Simulation summary

h-BN, $\mathrm{B_{N}}$–$\mathrm{V_{N}}$ complex, at the measured lattice, charge 0, spin 1/2, about Cs symmetry, nucleus: B with 3 B at 1.58 to 1.63 Å, part of the defect and with the most spin / HSE06 (remark: in a test radical the isotropic part was over 25% off the all-electron value) / smallest-magnitude principal value of the ¹¹B hyperfine tensor -19.3 MHz / boron-11 HFC principal value (second largest in magnitude) -21.5 MHz / ¹¹B hyperfine tensor eigenvalue of largest magnitude 43.1 MHz / part of the ¹¹B hyperfine constant a$_{iso}$ due to core-electron spin polarization -27.0 MHz